| crystal | system | theory | Ge 4p weight in the excess-electron MO of the fragmented anion [%] | Cl 3p weight in the excess-electron MO of the fragmented anion [%] | rms radius of the added electron's orbital after fragmentation of the anion [angstrom] |
|---|---|---|---|---|---|
| gaseous GeCl2(thf) | name: dichloro(tetrahydrofuran)germanium | ωB97M-V//ωB97X-D3(BJ) | 85 | 12 | 1.9 |